Calculated properties

Calculations on tetragonal Zr4CuZn in P4/mmm (on the lattice of Ti4CuZn) with HSE06 yield a mean density of states in a window of roughly ±0.2 eV centred on E_F of 0.651 states/eV per atom.
Calculations on cubic Ba2RuZnO6 in Fm-3m (-1% uniaxial strain along [111]) with PBEsol+SOC (remark: not the ground state) yield a mean density of states in a window of roughly ±0.2 eV centred on E_F of 0.525 states/eV per atom, a largest on-site spin moment of 1.176 Bohr magnetons and a max. abs. orbital moment on a single atom of 0.056 Bohr magnetons.
Calculations on rhombohedral InAu2Sb in R-3m with HSEsol yield a mean density of states in a window of roughly ±0.2 eV centred on E_F of 0.376 states/eV per atom and a mean Fermi velocity ⟨v_F⟩ of 12.60 10⁵ m/s.
With r2SCAN, we obtain for orthorhombic AgSbSe in Pmn2_1 a mean density of states in a window of roughly ±0.2 eV centred on E_F of 0.333 states/eV per atom, a direction-averaged Drude plasma frequency of 3.744 eV and an orientation-averaged ρλ product of 23.89 10⁻¹⁶ Ω m².
Calculations on hexagonal BaRh3B2 in P6/mmm (-2% biaxial strain in the (0001) plane) with r2SCAN yield a mean density of states in a window of roughly ±0.2 eV centred on E_F of 0.372 states/eV per atom, a total energy per atom referenced to zero strain of 14.47 meV/atom and a mean in-plane stress (negative in compression) of -8.262 GPa.
Calculations on rhombohedral ordered Sn0.5Ge2.5C in R3m with GFN1-xTB (tight binding) yield a mean density of states in a window of roughly ±0.2 eV centred on E_F of 0.130 states/eV per atom.
With optB86b-vdW, we obtain for orthorhombic Ga2Al2PBi3 in Amm2 a mean density of states in a window of roughly ±0.2 eV centred on E_F of 0.104 states/eV per atom.
With WC, we obtain for tetragonal MgPt2In in P4/mmm (on the lattice of MgNi2In) a mean density of states in a window of roughly ±0.2 eV centred on E_F of 0.385 states/eV per atom and a mean Fermi velocity ⟨v_F⟩ of 7.743 10⁵ m/s.
With WC, we obtain for monoclinic SrLuO4 in Cm (remark: doubtful: a missing or small moment may come from starting with too little spin, or none) a mean density of states in a window of roughly ±0.2 eV centred on E_F of 0.978 states/eV per atom.
With PBEsol, we obtain for orthorhombic Ti3VC2N2 in Cmmm a mean density of states in a window of roughly ±0.2 eV centred on E_F of 0.439 states/eV per atom, a G_VRH of 214.8 GPa, a polycrystalline Young's modulus (Hill) of 519.9 GPa, a ν (Hill average) of 0.210, a longitudinal wave speed c_L in a polycrystal of 10.31 km s⁻¹ and a polycrystalline transverse sound velocity of 6.244 km s⁻¹.
Calculations on rhombohedral NiB4 in R-3m (+1% biaxial strain in the (0001) plane) with PBEsol yield a mean density of states in a window of roughly ±0.2 eV centred on E_F of 0.180 states/eV per atom, a total energy per atom referenced to zero strain of 1.877 meV/atom and a mean in-plane stress (negative in compression) of 4.116 GPa.
Calculations on trigonal Cu2Al3 in P-3m1 with optB88-vdW yield a mean density of states in a window of roughly ±0.2 eV centred on E_F of 0.251 states/eV per atom.
With r2SCAN+SOC, we obtain for orthorhombic Pt5Ag in Cmmm a mean density of states in a window of roughly ±0.2 eV centred on E_F of 1.049 states/eV per atom.
Calculations on Pt in Fm-3m (-0.5% biaxial strain in the (110) plane) with r2SCAN yield a mean density of states in a window of roughly ±0.2 eV centred on E_F of 1.732 states/eV per atom, a mean Fermi velocity ⟨v_F⟩ of 4.397 10⁵ m/s, a direction-averaged Drude plasma frequency of 8.881 eV, an orientation-averaged ρλ product of 3.642 10⁻¹⁶ Ω m², a total energy per atom referenced to zero strain of 0.511 meV/atom and a mean in-plane stress (negative in compression) of -1.161 GPa. In experiments on unstrained Pt (Fm-3m), the plasma energy is 6.6 eV (300 K, infrared Drude fit).
Calculations on tetragonal Rb2In2PbSn in P4mm (+5.4% shear strain between [001] and [110]) with WC (remark: doubtful) yield a mean density of states in a window of roughly ±0.2 eV centred on E_F of 0.210 states/eV per atom.
Calculations on C15 Cr2Zr with PBEsol yield a mean density of states in a window of roughly ±0.2 eV centred on E_F of 0.681 states/eV per atom.
Calculations on orthorhombic RuTe5 in Cmmm (at 1.5 GPa) with HSE06 yield a mean density of states in a window of roughly ±0.2 eV centred on E_F of 0.405 states/eV per atom.
With r2SCAN, we obtain for MnGa2Sn6 in P-62m (remark: not the ground state) a mean density of states in a window of roughly ±0.2 eV centred on E_F of 0.531 states/eV per atom and a largest on-site spin moment of 3.709 Bohr magnetons.
With HSE03, we obtain for trigonal ZrMoSe3Te in P3m1 (+0.5% biaxial strain in the (0001) plane) a mean density of states in a window of roughly ±0.2 eV centred on E_F of 0.270 states/eV per atom.
With LDA, we obtain for cubic TiNbVW in F-43m a mean density of states in a window of roughly ±0.2 eV centred on E_F of 1.568 states/eV per atom and a mean Fermi velocity ⟨v_F⟩ of 4.052 10⁵ m/s.
With PBEsol, we obtain for tetragonal ordered TiGa0.2Al0.8 in P4/mmm a mean density of states in a window of roughly ±0.2 eV centred on E_F of 0.843 states/eV per atom, a G_VRH of 73.53 GPa, a polycrystalline Young's modulus (Hill) of 183.8 GPa, a single-crystal elastic constant C11 of 212.9 GPa, a single-crystal elastic constant C12 of 64.47 GPa and a single-crystal elastic constant C13 of 90.92 GPa.
With r2SCAN, we obtain for tetragonal RuO2 (ruthenium(IV) oxide) in P4_2/mnm (+1.5% biaxial strain in the (110) plane) a mean density of states in a window of roughly ±0.2 eV centred on E_F of 0.516 states/eV per atom, a total energy per atom referenced to zero strain of 9.806 meV/atom and a mean in-plane stress (negative in compression) of 9.763 GPa.
Calculations on tetragonal BaMgAlSn2 in I-4m2 (+2.25% shear strain between [001] and [100]) with PBEsol yield a mean density of states in a window of roughly ±0.2 eV centred on E_F of 0.398 states/eV per atom, a total energy per atom referenced to zero strain of 0.757 meV/atom and a shear stress of 0.367 GPa.
With MS2, we obtain for Y3AuNiCuAl3 in P-6 a mean density of states in a window of roughly ±0.2 eV centred on E_F of 0.704 states/eV per atom.